{"formula": "orthorhombic Na4Si3Ge", "sg": "No. 25", "case": "+1% biaxial strain in the (010) plane", "xc": "DFT-HSE06", "density of states within about 0.2 eV of the Fermi level [states/eV per atom]": 0.194}
{"formula": "monoclinic WCo2", "sg": "No. 12", "case": "at 6 GPa", "xc": "HISS", "volume [Å³/atom]": 11.4}